DFT results

crystal  system  method  remark  ω_max(Γ) [cm-1]
C54 TiGe2  uniaxial [001] strain of -1.5%  DFT-PBEsol  without LO-TO splitting  336